Relaxed structures from a DFT study of interstitial Si in GaAlSb2 (P-4m2)

They can include metastable forms and reference structures, such as a clean host or a free molecule. Learned potentials proposed many of the starting structures, and made any amorphous part.

A periodic cell (Al12Ga12Sb24Si, charge +1, net moment 1 μB), relaxed in DD-RSH-CAM with forces of up to 0.10 eV/Å left:
49
Lattice="-4.3383 -8.6766 -6.1288 4.3383 -8.6766 6.1288 -8.6766 4.3383 6.1288" pbc="T T T"
Al -2.167 -6.512 -3.057
Al -6.461 -6.424 -3.083
Al -2.194 -10.852 -3.037
Sb -2.185 -13.027 -1.545
Sb -2.167 -8.678 -1.537
Sb -6.405 -8.557 -1.523
Sb -2.156 -4.361 -1.517
Sb -6.492 -4.306 -1.509
Ga -4.338 -12.973 0.019
Ga -0.016 -13.033 -0.005
Ga -0.063 -8.74 0.049
Ga -8.6 -8.551 0.013
Ga -4.274 -8.619 0.044
Ga -4.319 -4.353 0.028
Ga 0.009 -4.383 0.025
Ga -8.686 -4.328 -0.025
Sb 0.028 -15.198 1.513
Sb -4.317 -10.81 1.536
Sb -0.017 -6.546 1.539
Sb -8.695 -2.178 1.509
Sb 0.029 -2.183 1.504
Sb -4.309 -2.131 1.525
Sb -0.01 -10.895 1.562
Sb -4.354 -6.483 1.586
Sb -8.707 -6.442 1.57
Al -6.504 -10.876 3.022
Al 2.154 -10.872 3.094
Al -2.169 -10.83 3.093
Al -6.534 -6.579 3.072
Al -2.179 -6.489 3.074
Al 2.147 -6.51 3.052
Al -6.554 -2.269 3.066
Al -2.111 -2.076 3.082
Si -4.372 -2.119 4.547
Sb -6.51 -13.036 4.556
Sb -6.54 -8.734 4.574
Sb 2.19 -8.681 4.577
Sb -2.165 -8.65 4.597
Sb -6.601 -4.449 4.617
Sb -2.184 -4.305 4.598
Sb -6.489 -0.026 4.579
Ga -4.356 -8.703 6.103
Ga 0.014 -8.616 6.113
Ga -4.408 -4.469 6.144
Sb -4.358 -2.188 7.599
Sb -4.347 -6.598 7.705
Sb 0.031 -6.473 7.661
Al -2.135 -6.521 9.172
Ga -4.321 -4.346 12.245

A periodic cell (Al12Ga12Sb24Si, charge -1, atomic moments summing to 0.4 μB), relaxed in r2SCAN+rVV10 with forces of up to 0.19 eV/Å left:
49
Lattice="-4.3383 -8.6766 -6.1288 4.3383 -8.6766 6.1288 -8.6766 4.3383 6.1288" pbc="T T T"
Al -6.619 -6.593 -3.076
Al -2.206 -6.558 -3.055
Al -2.22 -10.782 -3.033
Sb -5.177 -8.656 -2.001
Sb -2.23 -4.385 -1.558
Sb -2.143 -12.966 -1.532
Sb -6.571 -4.439 -1.536
Sb -1.941 -8.664 -1.411
Ga -4.394 -4.402 -0.071
Ga -4.32 -12.964 -0.029
Ga -8.708 -4.359 0.023
Ga -0.106 -4.355 0.007
Ga -0.026 -0.012 0.046
Ga -4.012 -8.664 0.294
Sb -4.409 -2.245 1.432
Sb -0.047 -15.146 1.507
Sb 0.032 -10.862 1.536
Sb -8.699 -2.189 1.535
Sb -0.085 -2.207 1.54
Sb -4.31 -10.899 1.627
Sb -8.721 -6.51 1.563
Sb 0.007 -6.49 1.571
Sb -4.302 -6.437 1.614
Al -6.515 -10.867 3.118
Al -2.125 -10.904 3.117
Al 2.171 -10.86 3.093
Al -6.521 -6.482 3.076
Al 2.167 -6.483 3.112
Al -2.138 -6.446 3.149
Al -6.513 -2.148 3.072
Al -2.328 -2.077 3.07
Si -3.451 -0.006 3.985
Sb -6.544 -13.053 4.629
Sb -6.475 -8.652 4.587
Sb -2.173 -8.688 4.605
Sb 2.157 -8.674 4.61
Sb -6.404 -4.316 4.611
Sb -2.152 -4.227 4.618
Sb -6.618 -0.029 4.679
Ga -8.64 -8.663 6.105
Ga -4.331 -8.685 6.149
Ga -0.014 -8.691 6.136
Ga -8.488 -4.324 6.218
Ga -4.28 -4.329 6.175
Ga -4.36 -0.01 6.17
Sb -0.054 -6.47 7.584
Sb -4.334 -6.514 7.671
Sb -4.342 -2.168 7.705
Al -2.174 -6.561 9.227
